DFT results

Crystal, Space group, Method, Orientationally averaged effective hole mass (harmonic average) [m₀], VRH shear modulus G [GPa], Aggregate Young's modulus Y (VRH) [GPa], Stiffness matrix element C11 [GPa], Stiffness matrix element C12 [GPa]
TiSc2CaO6, No. 146, GGA-PBEsol, 1.978, 72.78, 190.8, 295.9, 146.6
AlSiS3, No. 162, rVV10, 1.259, 20.75, 53.26, 154.9, 40.97